Simulation summary

binary-encounter-Bethe (BEB) theory on Hartree-Fock orbitals with an ωB97M-V threshold run on gaseous RhCp(chd), name: (1,3-cyclohexadiene)(cyclopentadienyl)rhodium (remark: not checked against measurements; Hartree-Fock's electronic state may differ from DFT's) finished: peak total electron-impact ionization cross section = 30.1 Å², electron energy at the peak of the ionization cross section = 75 eV
binary-encounter-Bethe (BEB) theory on Hartree-Fock orbitals with an ωB97M-V threshold run on gaseous CI, name: iodomethylidyne radical (remark: not checked against measurements) finished: peak total electron-impact ionization cross section = 6.96 Å², electron energy at the peak of the ionization cross section = 59 eV
binary-encounter-Bethe (BEB) theory on Hartree-Fock orbitals with an ωB97M-V threshold run on gaseous HfCl(OH)2, name: chlorodihydroxohafnium (remark: not checked against measurements; Hartree-Fock's electronic state may differ from DFT's) finished: peak total electron-impact ionization cross section = 10.9 Å², electron energy at the peak of the ionization cross section = 77 eV
binary-encounter-Bethe (BEB) theory on Hartree-Fock orbitals with an ωB97M-V threshold run on gaseous AlMe(OtBu), name: (tert-butoxo)(methyl)aluminium (remark: not checked against measurements) finished: peak total electron-impact ionization cross section = 18.0 Å², electron energy at the peak of the ionization cross section = 74 eV